Crystal  System  Functional  Remark  Result
NH2/NH-terminated amorphous Si3N4 (4.3 NH2/nm², 4.3 NH/nm²)  reaction N-[C2H6ClSi]* + Hf(NMe2)4 → N-Hf(NMe2)3* + [C2H6ClSi]NMe2 (Hf(NMe2)4 = tetrakis(dimethylamido)hafnium) at a full inhibitor layer of dichlorodimethylsilane (bound by SiMe2Cl2 + H* → SiC2H6Cl* + HCl; 2.6 per nm²), simulation cell cross-section 1.16 nm²  optB88-vdW//r2SCAN+rVV10  not checked against measurements; from a constrained structure, not a true saddle; its edge-sharing tetrahedra may be unusually reactive; one patch of a glass that a learned potential made; the slab has a lower form  TS energy relative to separated reactants 3.69 eV; Ea from the adsorbed state 4.72 eV
amorphous SiO2 with a methylated surface, used as a model of SiOCH, having 2.8 Si-CH3 and 1.4 OH per square nanometer  reaction [C4H12NSi]* + Ru(C6H6)(chd) → [C4H12NSi]Ru(C6H6)* + chd (Ru(C6H6)(chd) = (benzene)(1,3-cyclohexadiene)ruthenium) at a full inhibitor layer of bis(dimethylamino)dimethylsilane (bound by SiMe2(NMe2)2 + H* → SiC4H12N* + C2H7N; 0.7 per nm²), simulation cell cross-section 1.45 nm²  HSE06-D3(BJ)//r2SCAN+rVV10  not checked against measurements; from a constrained structure, not a true saddle; one patch of a glass that a learned potential made; the products lie above the transition state; the slab may have a lower form  TS energy relative to separated reactants 1.82 eV
amorphous Al2O3 with 7.2 OH per nm²  reaction O-H* + Hf(NMe2)4 → O-Hf(NMe2)3* + HNMe2 (Hf(NMe2)4 = tetrakis(dimethylamido)hafnium) at a full inhibitor layer of ethanol (bound by EtOH + OH* → C2H5O* + H2O; 5.4 per nm²), less one molecule per cell,, 1.11 nm² cell  optB88-vdW//r2SCAN+rVV10  not checked against measurements; from a constrained structure, not a true saddle; one patch of a glass that a learned potential made; the slab has a lower form  TS energy relative to separated reactants 0.24 eV; Ea from the adsorbed state 1.44 eV
bare (0001) face of ruthenium  reaction RuO4 → RuO3* + O* at a full inhibitor layer of 1,3-dimethylimidazol-2-ylidene (bound by IMe → C5H7N2* + ½ H2; 3.8 per nm²), simulation cell cross-section 1.57 nm²  optB88-vdW//r2SCAN+rVV10  not checked against measurements; from a constrained structure, not a true saddle; its electronic state is in doubt; the inhibitors move aside, over an unknown barrier; the top may be a constrained point on the way into the layer  TS energy relative to separated reactants -1.92 eV; TS energy on the inhibited surface relative to that on the uninhibited surface, each at its best site 2.64 eV
bare (110) face of tungsten  reaction [Cl]* + Hf(NMe2)4 → NMe2* + [Cl]Hf(NMe2)3 (Hf(NMe2)4 = tetrakis(dimethylamido)hafnium) at a full inhibitor layer of chlorotrimethylsilane (bound by SiMe3Cl → SiC3H9* + Cl*; 2.0 per nm²), simulation cell cross-section 1.48 nm²  r2SCAN+rVV10  not checked against measurements; from a constrained structure, not a true saddle  TS energy relative to separated reactants 0.34 eV; Ea from the adsorbed state 1.29 eV
a-HfO2 with a surface OH coverage of 6.7 per nm²  reaction O-H* + Hf(NEtMe)4 → O-Hf(NEtMe)3* + HNEtMe (Hf(NEtMe)4 = tetrakis(ethylmethylamido)hafnium) at a full inhibitor layer of butanethiol (bound by BuSH + OH* → C4H9S* + H2O; 3.3 per nm²), simulation cell cross-section 1.19 nm²  ωB97M-V//r2SCAN+rVV10  not checked against measurements; from a constrained structure, not a true saddle; one patch of a glass that a learned potential made  TS energy relative to separated reactants 0.55 eV; Ea from the adsorbed state 1.54 eV; TS energy on the inhibited surface relative to that on the uninhibited surface, each at its best site 2.80 eV
bare TiN(100)  reaction [C5H9O2]* + MoO2Cl2 → Cl* + [C5H9O2]MoO2Cl* at a full inhibitor layer of pivalic acid (bound by tBuCOOH → C5H9O2* + ½ H2; 3.9 per nm²), less one molecule per cell,, 1.78 nm² cell  rev-vdW-DF2//r2SCAN+rVV10  not checked against measurements; a higher saddle may lie on the way; an unconfirmed saddle; other bonds change too  TS energy relative to separated reactants 1.64 eV
GeSe2 (amorphous)  reaction Se-Se + HF → Se-F + H-Se of one molecule with one Se-Se bond, lowest value found among bonds of this type  r2SCAN on r2SCAN+rVV10 geometries  barely checked against measurements; a learned potential made the glass; probably about 0.2 eV too low, to judge by coupled cluster on molecules  ETS (vs. free gas + empty glass) 1.01 eV
hydroxylated monoclinic ZrO2(-111), with 4.5 bridging OH per nm²  reaction O-H* + Hf(NO3)4 → O-Hf(NO3)3* + HNO3, 1.33 nm² cell  ωB97M-V//r2SCAN+rVV10  r2SCAN+rVV10 missed its lab check on barriers; a higher saddle may lie on the way; a lower path may exist; the saddle may be that of another motion  TS energy relative to separated reactants -2.18 eV
bare (110) face of molybdenum  reaction [C5H4N]* + Ru(tmm)(CO)3 → [C5H4N]Ru(tmm)(CO)2* + CO (Ru(tmm)(CO)3 = tricarbonyl(trimethylenemethane)ruthenium) at a full inhibitor layer of pyridine (bound by pyridine → C5H4N* + ½ H2; 4.6 per nm²), simulation cell cross-section 1.54 nm²  optB88-vdW//r2SCAN+rVV10  not checked against measurements; from a constrained structure, not a true saddle  TS energy relative to separated reactants 4.32 eV; Ea from the adsorbed state 4.94 eV
bare (111) face of copper  reaction [C5H7O2]* + HfCp2Cl2 → Cl* + [C5H7O2]Hf(C5H5)2Cl* (HfCp2Cl2 = dichlorobis(cyclopentadienyl)hafnium) at a full inhibitor layer of acetylacetone (enol) (bound by Hacac → C5H7O2* + ½ H2; 2.7 per nm²), simulation cell cross-section 1.48 nm²  r2SCAN+rVV10  not checked against measurements; a higher saddle may lie on the way; an unconfirmed saddle  TS energy relative to separated reactants -0.01 eV; Ea from the adsorbed state 0.83 eV